Calculated properties

r2SCAN meta-GGA predicts that Sr₂NiPt₃Sb₄ (P4̄m2) has a width of hyperbolic range of 0.00 eV and a mean interband ε2 from 800 to 2500 nm of 28.